DFT results

r²SCAN on r²SCAN+rVV10 geometries gives reacted Hf(NMe2)4 (split into C6H19HfN3 (with H from the slab, on Hf and O) and C2H7N (with H from the slab, with no bond to the surface)) on hydroxyl-covered m-HfO2(-111) with terminal OH at 2.3/nm², bridging OH at 2.3/nm² and H2O at 2.3/nm² (θ = 0.76 nm⁻²) (remark: other products may be lower) a shift of the vacuum level by the adsorbate (relative to the adsorbate-free surface) of -0.95 eV. r²SCAN on r²SCAN+rVV10 geometries gives reacted HCOOH (split into CHO2 (on Y) and H (on O)) on Y2O3(111) (bixbyite, hydroxylated, bridging OH: 3.1 nm⁻²) (θ = 0.52 nm⁻²) (remark: other products may be lower) a shift of the vacuum level by the adsorbate (relative to the adsorbate-free surface) of 0.07 eV. r²SCAN on r²SCAN+rVV10 geometries gives the adsorbed product of the step O-H* + O-Ti(NEtMe)3* → (O)2Ti(NEtMe)2* + HNEtMe (earlier: Ti(NEtMe)4 binds at O-H and loses NEtMe as HNEtMe) on hydroxylated anatase TiO2(001), with 4.7 terminal OH per nm² (coverage 0.78 per nm²) (remark: the real surface's full reconstruction is left out; the product may have lower forms) a shift of the vacuum level by the adsorbate (relative to the adsorbate-free surface) of -0.79 eV. r²SCAN on r²SCAN+rVV10 geometries predicts that reacted F2 (split into 2 × F (on Al)) on bare AlN(10-10) (coverage 1.08 per nm²) (remark: other products may be lower) has a shift of the vacuum level by the adsorbate (relative to the adsorbate-free surface) of 0.79 eV. r²SCAN on r²SCAN+rVV10 geometries gives intact adsorbed aniline on clean In0.5Ga0.5As(110) slab (θ = 0.69 nm⁻²) (remark: the alloy is an ordered stand-in) a shift of the vacuum level by the adsorbate (relative to the adsorbate-free surface) of -0.72 eV. r²SCAN on r²SCAN+rVV10 geometries predicts that the adsorbed product of the step N-H* + VO(OiPr)3 → N-VO(OiPr)2* + iPrOH on β-Si3N4(0001) slab terminated by 6.0 NH2 and 6.0 NH per square nanometer of surface (θ = 0.67 nm⁻²) (remark: the product may have lower forms) has a shift of the vacuum level by the adsorbate (relative to the adsorbate-free surface) of 0.24 eV. r²SCAN on r²SCAN+rVV10 geometries predicts that intact adsorbed tricarbonyl(1,3-cyclohexadiene)ruthenium on α-Al2O3 (0001) (hydroxylated, bridging OH: 15.3 nm⁻²) (θ = 0.73 nm⁻²) has a shift of the vacuum level by the adsorbate (relative to the adsorbate-free surface) of 0.19 eV. r²SCAN on r²SCAN+rVV10 geometries gives the adsorbed product of the step O-H* + O-GeCl3* → (O)2GeCl2* + HCl (earlier: GeCl4 binds at O-H and loses Cl as HCl) on amorphous SiO2 with 4.1 OH per nm² (coverage 0.69 per nm²) (remark: one small patch, and a learned potential made the glass; the surface is metastable, as it has a lower form; the product may have lower forms) a shift of the vacuum level by the adsorbate (relative to the adsorbate-free surface) of 0.09 eV. r²SCAN on r²SCAN+rVV10 geometries gives reacted H2O2 (split into H2O (with no bond to the surface) and O (on Si)) on Cl-terminated Si(111) (one Cl per top-layer Si atom) (θ = 0.87 nm⁻²) (remark: other products may be lower) a shift of the vacuum level by the adsorbate (relative to the adsorbate-free surface) of 0.11 eV.